Computed values

Crystal & Space group & Method & Mean Bader charge (N) [e] & Mean Bader charge (H) [e] & Mean Bader charge (Al) [e] & Mean Bader charge (C) [e] & Mean Bader charge (Br) [e] \\
\hline
monoclinic C5H5AlBr3N & P2_1/c & r2SCAN+rVV10 & -1.56 & 0.11 & 2.40 & 0.20 & -0.79 \\